First-principles data

We ran harmonic transition-state theory on optB88-vdW//rev-vdW-DF2 on dissociation of adsorbed H2O2 into 2 adsorbed OH on Ir(111) at an O precoverage of 9.7 nm⁻² (surface cell area 1.03 nm²) (remark: the same calculation in rev-vdW-DF2 missed its lab check on clean surfaces' barriers; the layer rearranges into a higher form than its reference, and a lower one may exist; a structure isn't fully relaxed; the search may have missed a lower arrangement of the layer) and found that its base-10 logarithm of the forward reaction rate constant in s⁻¹ at 200 °C is 11.5, its base-10 logarithm of the forward reaction rate constant in s⁻¹ at 300 °C is 11.7, its base-10 logarithm of the forward reaction rate constant in s⁻¹ at 400 °C is 11.9 and its log10 of the reverse rate constant in s⁻¹ at 300 °C, per site at unit coverages is -3.6. We ran r2SCAN on interstitial H adjacent to the Al vacancy in zinc-blende AlAs (space group F-43m) (q = -2) (remark: such values missed their lab check; one k-point can split like atoms by about 0.3 eV) and found that its initial-state As 3d BE shift vs. pristine bulk (one atom, 2.1 Å from defect center) is -0.31 eV and its initial-state As 3d core-level shift (CLS) in binding energy vs. pristine bulk, mean over 3 atoms 2.5 Å from the defect centre is -1.41 eV. When Si diffusion via vacancies in cubic OsAl (space group Pm-3m) (substituting for Al, as a complex with a vacant Al site) is calculated with r2SCAN (remark: not checked against measurements; an upper bound; activation energies built on it missed their lab check), the E_m (3D) is 3.89 eV and the maximum saddle-point energy of the dopant-moving jumps, with the lowest dopant–vacancy pair as zero is 3.38 eV. When cation-codoped polar orthorhombic ZrO2 containing Mg (6.25% of cation sites) and Nb (12.5% of cation sites) (zero pressure, single Zr26Nb4Mg2O64 SQS realization, uniform (no nucleation or domain walls) switching through the tetragonal phase) is calculated with HSE06 on r²SCAN+rVV10 geometries (remark: not checked against measurements), the barrier height for polarization switching is 27.0 meV per formula unit. When interstitial Mn in 2H-MoSe2 is calculated with HSE06 (remark: a lower state may be missing; a less sure level; may be too deep; less sure for a partly filled d or f shell; this method missed its lab check), the transition level ε(+/0) measured from the VBM is 1.19 eV and the transition level ε(+/0) measured down from the CBM is 0.22 eV. We ran HSE06 on a Ti-on-Hf substitution adjacent to a Si-on-Hf substitution in orthorhombic HfO2 (space group Pca21) (charge +1, spin 1/2, about C1 symmetry, nucleus: Hf with 7 O at 2.00 to 2.47 Å, 2.47 Å from the atom with the most spin) (remark: a lower, rearranged state exists; the electron may be partly the host's own) and found that its Voronoi spin population of the atom is -0.005 electrons and its integrated d spin density inside the atomic PAW sphere is -0.004 electrons. When the aqueous Ga–P oxidation reaction between H2O2 and the GaCl2(H2O)–PH2 molecular cluster model of GaP (3 extra explicit H2O, [etchant] = 1 M, multistep oxidation pathway) is calculated with ωB97M-V/SMD//B3LYP-D4 (remark: this method missed its lab check; probably too high, as this functional overestimates saddles with a long O-O bond; includes the metal's uptake of water; the metal may hold too few waters), the ΔG of TS3 relative to separated reactants (P–O formation, Ga–P and O–O scission, H transfer, 25 °C) is 101.2 kJ mol⁻¹. When La on Sc's site in cubic Sc2O3 (space group Ia-3) (on the 8a site with 6 O neighbours at a mean 2.12 Å) is calculated with r²SCAN with HSE06 band edges, the q_max (stable charge states) is 2 e. When an O atom (bonded to 1 In and 3 Zn; 3.56 Å from the defect) (the higher in shift of 2 such) at interstitial H (charge -1; as a hydroxyl; nearest metals Zn at 2.3 Å, Zn at 2.6 Å, In at 2.7 Å, In at 2.9 Å and In at 2.9 Å) in amorphous indium gallium zinc oxide with an atomic ratio of In:Ga:Zn = 5:1:6 is calculated with r2SCAN (remark: not checked against measurements; a learned potential made the glass; it may ionize in a larger cell; metals trap two of the electrons, and in HSE06 such forms are almost never as stable as charge +1; includes a lasting rearrangement of the glass; without the cell's charged background, about 0.2 eV higher per unit of positive charge; with the core hole its sign may differ), the initial-state O 1s core-level binding energy shift relative to the O average in the defect-free film is 0.21 eV and the defect-induced initial-state shift in the O 1s binding energy of the same atom is 0.00 eV. We ran PBEsol on the band of the bend of NH bonded to three Ga (the higher in wavenumber of 2 such; one mode per cell) at the reacting site before the step N-H* + SiMe3(NMe2) → N-SiMe3* + HNMe2 on GaN(10-10), with one NH2 on each top Ga and one H on each top N (1.0 nm² cell) (remark: not checked against measurements) and found that its I_IR per cell (E ⊥ surface) is 0.0 km/mol. When P on Si's site next to interstitial H in ZrSiO4 (space group I41/amd) (charge -1, spin 1/2, about C1 symmetry, nucleus: O with 1 Si at 1.61 Å and 2 Zr at 2.19 to 2.23 Å, 2.23 Å from the atom with the most spin) is calculated with r²SCAN on HSE06 geometries (remark: this charge is never the stable one; the sign means little, as η is near 1), the ¹⁷O quadrupolar coupling constant C_Q is -2.57 MHz. When an added O atom (bonded to 2 Zn at 1.93 to 2.05 Å and 2 In at 2.13 to 2.23 Å; 6.2 Å into the amorphous InGaZnO4 from the interface) at interstitial O (charge 0; 6.2 Å into the amorphous InGaZnO4 from the interface) in a stack of amorphous SiO2 film on amorphous InGaZnO4 is calculated with PBEsol ΔSCF on HSE06 geometries (remark: atoms' shifts narrowly missed their lab check; one small model of the interface; includes a wider rearrangement of the stack; atoms move off their sites), the oxygen 1s binding energy minus its average over the interior of the amorphous InGaZnO4 lacking the defect is -0.45 eV, the initial-state contribution to the O 1s core-level shift relative to the mean line position inside defect-free amorphous InGaZnO4 is -0.45 eV and the final-state term in ΔE_B(O 1s), taking the interior mean of the defect-free amorphous InGaZnO4 as zero is 0.00 eV. When an ordered monolayer of the thiol C12H10S (R-SH → RS* + ½ H2, R = biphenyl-4-yl) on pristine Co(0001) (areal density 4.76 nm⁻², 2-molecule supercell) is calculated with optB88-vdW on rev-vdW-DF2 geometries (remark: not checked against measurements), the per-molecule reaction energy ΔE_r (from the uncoated surface and gaseous reactant, ΔE_r < 0 favorable) is -2.51 eV. When the reaction NH3 → NH2* + H* (dissociative adsorption) on bare siloxane-terminated α-quartz SiO2(0001) (1.44 nm² supercell) is calculated with RPBE//r²SCAN+rVV10 (remark: r2SCAN+rVV10 missed its lab check on barriers; another bond may react more easily; may be largely strain; the saddle may be that of another motion), the energy barrier, largest rise from a minimum to a saddle point is 2.67 eV, the E_TS relative to the separated reactants is 2.92 eV, the backward barrier, taken as the largest minimum-to-saddle rise is 0.35 eV and the overall reaction barrier, taken as the largest uphill energy difference from any earlier to any later state is 2.92 eV. We ran PBEsol on HSE06 geometries on Mg on Zr's site next to Nb on Zr's site in monoclinic ZrO2 (space group P21/c) (charge -2, spin 1/2, about C1 symmetry, nucleus: O with 1 Nb at 2.00 Å, 1 Zr at 2.00 Å and 1 Mg at 2.04 Å, 2.0 Å from the atom with the most spin) and found that its isotropic hyperfine interaction with the oxygen-17 nucleus is 2.54 MHz, its ¹⁷O anisotropic hfi parameter (A∥ − a)/2 is -1.90 MHz, its ¹⁷O quadrupolar coupling constant C_Q is 1.43 MHz and its Voronoi spin population of the atom is 0.012 electrons. When an O atom (bonded to 1 Ge at 1.84 Å and 2 Al at 1.85 to 1.92 Å; 1.8 Å from the defect's centre; 1.5 Å into the amorphous Al2O3 from the interface) at a Ge dangling bond (backed by three Ge) (charge +1; 0.3 Å into the Ge from the interface) in a stack of Al2O3/Ge(001) interface is calculated with r²SCAN ΔSCF on HSE06 geometries (remark: atoms' shifts narrowly missed their lab check; one small model of the interface; includes a wider rearrangement of the stack), the oxygen 1s binding energy minus its average over the interior of the amorphous Al2O3 lacking the defect is 0.06 eV. When interstitial H near the interface of amorphous SiO2 on β-Ga2O3(-201) (1.6 Å into the amorphous SiO2 from interface 2, bonded to 1 O at charge +1, bonded to 1 Ga at charge -1) is calculated with r2SCAN (remark: one site in one model; one charge is only metastable; the H stays a proton, with its electrons on the stack's own atoms; its depth differs with its charge; the same calculation in HSE06 missed its lab check), the (+1/0) CTL referenced to the VBM of β-Ga2O3 is 5.25 eV. We ran r²SCAN on HSE06 geometries on an Au-on-Al substitution in α-Al2O3 (charge -1, spin 1/2, about C1 symmetry, nucleus: O with 3 Al at 1.78 to 1.90 Å and 1 Au at 2.42 Å, 2.42 Å from the atom with the most spin) (remark: in a test radical the isotropic part was over 25% off the all-electron value) and found that its isotropic hyperfine interaction with the oxygen-17 nucleus is 7.65 MHz and its ¹⁷O anisotropic hfi parameter (A∥ − a)/2 is 0.70 MHz. We ran PBEsol on Ti-substituted Pca2₁ Hf0.25Zr0.75O2, 6.25% of cation sites (σ = 0, Zr23Hf7Ti2O64 SQS (one configuration), monodomain, direction 1 = longest axis, direction 3 = +P defined from the fluorite structure) (remark: not checked against measurements) and found that its stiffness matrix element C44 is 81 GPa, its stiffness matrix element C55 is 77 GPa and its stiffness matrix element C66 is 119 GPa. We ran PBEsol ΔSCF on r²SCAN+rVV10 geometries on a surface W atom (bonded to 10 W, and to Zn of the adsorbate; level with the adsorbate-free surface's top heavy atom; one of 3 alike) beside intact adsorbed ZnEt2 on pristine W(110) (coverage = 0.88/nm2) (remark: its lab check passed, but had no case like this; at best metastable, as a reacted form is lower) and found that its E_B(W 4f7/2) (E_F = 0, calibrated to one experimental line) is 31.18 eV and its W 4f7/2 CLS relative to the substrate component is -0.21 eV. When the SiHF2* → SiHF* + F* step on ZrSi2(021) with Si termination and axes c < a < b is calculated with rev-vdW-DF2, the Si-F separation at the saddle point for the dissociating bond is 2.52 Å, the transition-state imaginary-mode wavenumber with immobile slab atoms, sign dropped is 169 cm⁻¹, the total net Bader charge of the adsorbed species in the TS geometry is -0.94 e and the ZPE difference between transition state and initial state is -0.05 eV. When Si–As bond rupture of SiF3–AsH2, a Si:As cluster model, by water-solvated OH⁻ (3 additional explicit water molecules, 1 M etchant, associative mechanism) is calculated with r²SCAN-D4/SMD//B3LYP-D4 (remark: this method missed its lab check; the change with temperature is unreliable), the common logarithm of the transition-state theory (TST) rate per bond per second in 1 molar etchant at 80 °C is 5.6. We ran LDA on an α-In2Se3-type monolayer of AlInS3 (S-Al-S-In-S from the bottom) (the polar form is the one with its fourfold metal below, in a form with the polarity reversed, on its own relaxed lattice) (remark: not checked against measurements) and found that its total-energy difference E − E(polar) is 78.88 meV per 5-atom cell. When interstitial Co in tetragonal ordered Mg0.5Zn0.5Se (space group P-4m2) (ordered alloy) is calculated with HSE06 (remark: a lower state may be missing; less sure for a partly filled d or f shell; the host's gap may be too narrow; this method missed its lab check), the transition level ε(2+/+) measured from the VBM is 1.03 eV and the transition level ε(2+/+) measured down from the CBM is 1.91 eV.